Relaxed structures from a DFT study of cyclo[CH2CHCHCHCHCH] adsorbed on Rh(100)

They can include metastable forms and reference structures, such as a clean host or a free molecule. Learned potentials proposed many of the starting structures, and made any amorphous part.

A slab (C6H7Rh80), relaxed in rev-vdW-DF2 with the first 48 atoms held:
93
Lattice="10.7803 0 0 0 10.7803 0 0 0 25" pbc="T T F"
Rh 0 0 6
Rh 2.695 0 6
Rh 5.39 0 6
Rh 8.085 0 6
Rh 0 2.695 6
Rh 2.695 2.695 6
Rh 5.39 2.695 6
Rh 8.085 2.695 6
Rh 0 5.39 6
Rh 2.695 5.39 6
Rh 5.39 5.39 6
Rh 8.085 5.39 6
Rh 0 8.085 6
Rh 2.695 8.085 6
Rh 5.39 8.085 6
Rh 8.085 8.085 6
Rh 1.347 1.347 7.906
Rh 4.043 1.347 7.906
Rh 6.738 1.347 7.906
Rh 9.433 1.347 7.906
Rh 1.347 4.043 7.906
Rh 4.043 4.043 7.906
Rh 6.738 4.043 7.906
Rh 9.433 4.043 7.906
Rh 1.347 6.738 7.906
Rh 4.043 6.738 7.906
Rh 6.738 6.738 7.906
Rh 9.433 6.738 7.906
Rh 1.347 9.433 7.906
Rh 4.043 9.433 7.906
Rh 6.738 9.433 7.906
Rh 9.433 9.433 7.906
Rh 0 0 9.811
Rh 2.695 0 9.811
Rh 5.39 0 9.811
Rh 8.085 0 9.811
Rh 0 2.695 9.811
Rh 2.695 2.695 9.811
Rh 5.39 2.695 9.811
Rh 8.085 2.695 9.811
Rh 0 5.39 9.811
Rh 2.695 5.39 9.811
Rh 5.39 5.39 9.811
Rh 8.085 5.39 9.811
Rh 0 8.085 9.811
Rh 2.695 8.085 9.811
Rh 5.39 8.085 9.811
Rh 8.085 8.085 9.811
Rh 1.348 1.346 11.731
Rh 4.046 1.35 11.727
Rh 6.738 1.35 11.725
Rh 9.43 1.354 11.728
Rh 4.038 4.042 11.739
Rh 6.74 4.041 11.729
Rh 9.447 4.052 11.747
Rh 1.344 6.736 11.741
Rh 4.044 6.732 11.736
Rh 6.738 6.737 11.727
Rh 9.431 6.733 11.741
Rh 4.044 9.434 11.736
Rh 6.736 9.437 11.727
Rh 9.429 9.436 11.733
Rh 1.348 4.049 11.752
Rh 1.347 9.425 11.753
Rh 5.405 5.386 13.547
Rh 8.066 5.388 13.548
Rh 5.4 8.092 13.547
Rh 8.07 8.095 13.546
Rh 2.7 0.008 13.552
Rh 5.391 0.004 13.554
Rh 8.084 0.005 13.553
Rh 10.775 0.009 13.55
Rh -0.001 2.674 13.554
Rh 2.7 2.674 13.553
Rh 5.392 2.695 13.556
Rh 8.085 2.696 13.557
Rh 2.708 5.399 13.613
Rh 2.706 8.069 13.605
Rh 10.762 8.086 13.602
Rh 10.76 5.393 13.658
C 2.48 6.086 15.639
C 1.172 5.466 15.702
C 10.756 6.256 15.679
C 2.578 7.553 15.661
C 0.068 7.719 15.679
H 1.113 4.433 16.05
H 9.829 5.801 16.044
H 3.319 5.516 16.061
H 3.538 7.913 16.058
H 9.949 8.215 16.07
H 1.438 9.361 16.073
C 1.369 8.274 16.234
H 1.367 8.122 17.34

A slab (C6H7Rh80), relaxed in rev-vdW-DF2 with the first 48 atoms held:
93
Lattice="10.7803 0 0 0 10.7803 0 0 0 25" pbc="T T F"
Rh 0 0 6
Rh 2.695 0 6
Rh 5.39 0 6
Rh 8.085 0 6
Rh 0 2.695 6
Rh 2.695 2.695 6
Rh 5.39 2.695 6
Rh 8.085 2.695 6
Rh 0 5.39 6
Rh 2.695 5.39 6
Rh 5.39 5.39 6
Rh 8.085 5.39 6
Rh 0 8.085 6
Rh 2.695 8.085 6
Rh 5.39 8.085 6
Rh 8.085 8.085 6
Rh 1.347 1.347 7.906
Rh 4.043 1.347 7.906
Rh 6.738 1.347 7.906
Rh 9.433 1.347 7.906
Rh 1.347 4.043 7.906
Rh 4.043 4.043 7.906
Rh 6.738 4.043 7.906
Rh 9.433 4.043 7.906
Rh 1.347 6.738 7.906
Rh 4.043 6.738 7.906
Rh 6.738 6.738 7.906
Rh 9.433 6.738 7.906
Rh 1.347 9.433 7.906
Rh 4.043 9.433 7.906
Rh 6.738 9.433 7.906
Rh 9.433 9.433 7.906
Rh 0 0 9.811
Rh 2.695 0 9.811
Rh 5.39 0 9.811
Rh 8.085 0 9.811
Rh 0 2.695 9.811
Rh 2.695 2.695 9.811
Rh 5.39 2.695 9.811
Rh 8.085 2.695 9.811
Rh 0 5.39 9.811
Rh 2.695 5.39 9.811
Rh 5.39 5.39 9.811
Rh 8.085 5.39 9.811
Rh 0 8.085 9.811
Rh 2.695 8.085 9.811
Rh 5.39 8.085 9.811
Rh 8.085 8.085 9.811
Rh 1.347 1.346 11.731
Rh 4.045 1.352 11.727
Rh 6.738 1.35 11.725
Rh 9.43 1.352 11.727
Rh 4.032 4.047 11.743
Rh 6.737 4.041 11.729
Rh 9.443 4.047 11.743
Rh 1.347 6.736 11.741
Rh 4.043 6.732 11.739
Rh 6.737 6.737 11.727
Rh 9.432 6.732 11.739
Rh 4.045 9.435 11.734
Rh 6.737 9.436 11.727
Rh 9.43 9.435 11.734
Rh 1.347 4.049 11.754
Rh 1.347 9.425 11.753
Rh 5.407 5.388 13.547
Rh 8.068 5.388 13.547
Rh 5.402 8.094 13.546
Rh 8.073 8.094 13.546
Rh 2.7 0.008 13.551
Rh 5.391 0.005 13.553
Rh 8.084 0.005 13.553
Rh 10.775 0.008 13.551
Rh 2.698 2.673 13.553
Rh 5.391 2.695 13.556
Rh 8.084 2.696 13.556
Rh 10.777 2.673 13.553
Rh 2.713 5.397 13.635
Rh 10.761 5.397 13.635
Rh 2.709 8.078 13.603
Rh 10.765 8.077 13.603
C 1.345 5.46 15.7
C 0.09 6.166 15.659
C 2.6 6.167 15.659
C 0.086 7.634 15.669
C 2.602 7.635 15.67
H 1.344 4.422 16.037
H 9.987 5.649 16.056
H 3.483 5.652 16.056
H 3.533 8.065 16.066
H 9.934 8.062 16.064
H 1.343 9.363 16.073
C 1.343 8.274 16.234
H 1.343 8.12 17.341

A slab (C6H7Rh80), relaxed in rev-vdW-DF2 with the first 48 atoms held:
93
Lattice="10.7803 0 0 0 10.7803 0 0 0 25" pbc="T T F"
Rh 0 0 6
Rh 2.695 0 6
Rh 5.39 0 6
Rh 8.085 0 6
Rh 0 2.695 6
Rh 2.695 2.695 6
Rh 5.39 2.695 6
Rh 8.085 2.695 6
Rh 0 5.39 6
Rh 2.695 5.39 6
Rh 5.39 5.39 6
Rh 8.085 5.39 6
Rh 0 8.085 6
Rh 2.695 8.085 6
Rh 5.39 8.085 6
Rh 8.085 8.085 6
Rh 1.347 1.347 7.906
Rh 4.043 1.347 7.906
Rh 6.738 1.347 7.906
Rh 9.433 1.347 7.906
Rh 1.347 4.043 7.906
Rh 4.043 4.043 7.906
Rh 6.738 4.043 7.906
Rh 9.433 4.043 7.906
Rh 1.347 6.738 7.906
Rh 4.043 6.738 7.906
Rh 6.738 6.738 7.906
Rh 9.433 6.738 7.906
Rh 1.347 9.433 7.906
Rh 4.043 9.433 7.906
Rh 6.738 9.433 7.906
Rh 9.433 9.433 7.906
Rh 0 0 9.811
Rh 2.695 0 9.811
Rh 5.39 0 9.811
Rh 8.085 0 9.811
Rh 0 2.695 9.811
Rh 2.695 2.695 9.811
Rh 5.39 2.695 9.811
Rh 8.085 2.695 9.811
Rh 0 5.39 9.811
Rh 2.695 5.39 9.811
Rh 5.39 5.39 9.811
Rh 8.085 5.39 9.811
Rh 0 8.085 9.811
Rh 2.695 8.085 9.811
Rh 5.39 8.085 9.811
Rh 8.085 8.085 9.811
Rh 4.043 1.347 11.723
Rh 6.734 1.34 11.724
Rh 9.432 1.349 11.726
Rh 1.349 1.351 11.726
Rh 1.344 4.049 11.737
Rh 4.036 4.038 11.722
Rh 6.737 4.045 11.724
Rh 9.436 4.055 11.739
Rh 1.34 6.739 11.747
Rh 4.043 6.738 11.724
Rh 6.745 6.735 11.738
Rh 1.342 9.428 11.735
Rh 4.047 9.434 11.727
Rh 6.755 9.415 11.746
Rh 9.435 9.429 11.747
Rh 9.428 6.75 11.754
Rh 0.009 0.036 13.541
Rh 8.081 0.016 13.547
Rh 8.081 2.678 13.538
Rh 2.7 5.384 13.548
Rh 5.364 5.383 13.54
Rh 2.723 8.09 13.54
Rh 5.385 8.08 13.548
Rh 2.7 0.003 13.55
Rh 2.692 2.694 13.553
Rh 5.389 2.693 13.551
Rh 10.778 2.702 13.55
Rh 8.039 5.351 13.588
Rh 10.75 5.411 13.637
Rh 5.389 10.777 13.553
Rh 0.04 8.135 13.67
Rh 8.068 8.091 13.733
H 8.23 5.03 15.487
C 10.275 5.873 15.663
C 0.203 7.14 15.705
C 8.096 7.236 15.733
C 10.305 8.401 15.743
C 8.849 8.447 15.755
C 8.792 5.917 15.965
H 1.262 7.116 15.971
H 0.019 5.037 16.148
H 7.066 7.273 16.099
H 0.066 9.275 16.117
H 8.377 9.374 16.095
H 8.628 5.631 17.028
